formula, space group, case, functional, remark, result, experimental value
TaW, #74, -, G₀W₀@r2SCAN, -, hot-electron lifetime at 2 eV (G0W0) 14.0 fs; inelastic mean free path of electrons at 2 eV from one-shot GW 10.5 nm; inelastic mean free path of electrons at 5 eV from one-shot GW 1.1 nm; hot-hole lifetime at 2 eV (G0W0) 5.4 fs; inelastic mean free path (IMFP) of 2 eV holes from G₀W₀ 1.8 nm, -
calcium pyrovanadate (Ca2V2O7), #2, (110) surface, r²SCAN, -, surface energy 0.57 J m-2, -
Mn7IrO16, #65, "gap: HSE06, wavelength: 365, period: 100, width: 30, height: 150", "r2SCAN+U, with independent particles", -, n_film(365 nm) 3.06; Im(ñ) of the film at 365 nm 1.54, -
Th3SnO8, #13, -, r²SCAN, -, computed bandgap energy 4.17 eV, -
Hf2CBi, #166, -, r²SCAN, -, ΔHf -0.61 eV/atom, -
Mn2GeSi, P21, (10-1) surface, r²SCAN, -, surface energy 1.30 J m-2, -
Zn2BiSb3, #14, -, Boltzmann equation in r2SCAN, -, "r2SCAN BTE coherent share of κ_lat at 300 K 1.59 %; κL,max/κL,min at 300 K (r2SCAN, BTE) 1.51; lowest principal lattice thermal conductivity at 300 K from the phonon Boltzmann equation with r2SCAN force constants 4.20 W/mK; average phonon linewidth-to-frequency ratio at 300 K from the Boltzmann transport equation with r2SCAN 1.13 %; average lattice thermal conductivity at 300 K from the Boltzmann transport equation with r2SCAN 4.92 W/mK", -
hP12-tungsten diboride, #194, -, r²SCAN, -, ρ_calc 12.45 g/cc; E_hull (compound itself excluded from the hull) 34 meV/atom; cohesive energy 7.12 eV/atom; total density of states (TDOS) at EF 0.25 per eV per atom, WB2 (hexagonal): density 12.75 g/cm³
Al2VO4, #74, -, r2SCAN+U, -, ΔHf -2.99 eV/atom, -
Tl2Pd3Te4, #70, -, HSE06, -, computed direct gap Eg^dir 0.12 eV; ρ_calc 7.98 g/cc; E_hull (compound itself excluded from the hull) 9 meV/atom, -
KCaICl4, #74, -, HSEsol, -, volume 32.2 A^3/atom, -
LiY3O3N, Pm-3m, -, r²SCAN, -, total magnetic moment per atom 0.00 Bohr magnetons per atom, -
BaBi6O, R-3m, -, r²SCAN, -, computed bandgap energy 0.00 eV, -
Ni4BeSi, P4mm, -, r²SCAN, the magnetic order is undecided, largest atomic magnetic moment 0.30 μ_B; saturation magnetization 0.06 T; absolute spin polarisation at the Fermi level 53 %; energy of the lowest non-ferromagnetic order relative to the ferromagnetic state 1 meV per magnetic atom, -
zinc monoselenide (ZnSe), #225, -, r²SCAN, -, total magnetic moment per atom 0.00 Bohr magnetons per atom, -
(001) Li3Sc3Mo4S14 surface, #1, -, r²SCAN, may be polar, surface energy 0.06 J m-2, -